Computed values

[PET-MAD-S 1.6 (machine-learned potential)] CuBi (R-3m, No. 166) (remark: doubtful: it relaxed to a cell whose proportions differ from the given one's by over 8%): volume per atom = 21.7 Å3/atom
[PET-MAD-S 1.6 (machine-learned potential)] Hf3Zr2N5 (R-3m), -2% biaxial strain in the (0001) plane: volume per atom = 11.6 Å3/atom